Calculated properties

When NbTa2TiC4 in Cm, monoclinic is calculated with SevenNet-l3i5 (machine-learned potential), the energy of formation is -0.72 eV/atom.
When AlB2-type VB2 is calculated with vdW-DF-cx, the energy of formation is -0.78 eV/atom. Experimentally, it has a formation enthalpy of -203.76 kJ/mol (298 K).
We ran rev-vdW-DF2 on ordered Sn0.5Ge0.5O in Cmc21, orthorhombic and found that its energy of formation is -1.26 eV/atom.
We ran RPBE on Zr2CN in P3m1, trigonal (remark: doubtful: it includes the strain energy of another functional's geometry) and found that its energy of formation is -1.30 eV/atom.
We ran DFT (PBEsol) on WVGe4 in Pmc21, orthorhombic and found that its energy of formation is -0.13 eV/atom.
When ordered LiCaAs0.5Sb0.5 in P4mm, tetragonal is calculated with DFT (r2SCAN) (remark: doubtful: it includes the strain energy of another functional's geometry), the energy of formation is -0.86 eV/atom.
When a sheet of MoPtS4 is calculated with BLYP (remark: doubtful: it includes the strain energy of another functional's geometry), the energy of formation is -0.19 eV/atom.
We ran DFT-LDA on Zr3CaBa2O9 in Cmmm, orthorhombic (remark: doubtful: it includes the strain energy of another functional's geometry) and found that its energy of formation is -3.74 eV/atom.
When HfZnP2 in R3m, rhombohedral is calculated with DFT (PBE), the energy of formation is -0.41 eV/atom.
When WKO3 in Pm-3m, cubic is calculated with r2SCAN+D3(BJ), the energy of formation is -2.37 eV/atom.
When B2 LaMg in Pm-3m is calculated with rSCAN, the energy of formation is -0.13 eV/atom. When it is measured, the formation enthalpy is -17.991 kJ/mol (298 K).
We ran r2SCAN+D3(BJ) on ordered In0.5Al0.5P0.5As0.5 in P3m1, trigonal (remark: doubtful: it includes the strain energy of another functional's geometry) and found that its energy of formation is -0.49 eV/atom.
We ran DFT-LDA on AlBNAs in P3m1, trigonal and found that its energy of formation is -0.44 eV/atom.
When CdKCsSe2 in P-4m2, tetragonal is calculated with vdW-DF-C09, the energy of formation is -0.76 eV/atom.
We ran PBE+D3(BJ) on rutile-type MgF2 and found that its energy of formation is -3.56 eV/atom. In experiments on it, the formation enthalpy is -1124.2 kJ/mol (sellaite, 298.15 K).
We ran DFT-LDA on La2SSe2 in P-6m2, hexagonal and found that its energy of formation is -1.75 eV/atom.